4H-SiC:V (P63mc, [V] = 3.0×10²¹ cm⁻³, 6.25% of Si sites) (periodic array of neutral dopants, site beside 4 C (quasi-cubic), at the undoped r2SCAN lattice, no spin-orbit coupling) was studied in LAK on r2SCAN geometries (remark: not checked against measurements), where its calculated majority-channel V d gap-level centroid, E − E_VBM equals 1.71 eV, its calculated bottom of the majority-spin V d level in the gap, above the valence band edge equals 1.50 eV, its calculated top of the majority-spin V d level in the gap above the valence band edge equals 2.01 eV, its occupation of the majority-spin V d level in the band gap equals 50 % and its fraction on V of the majority-spin V d level in the gap equals 84 %.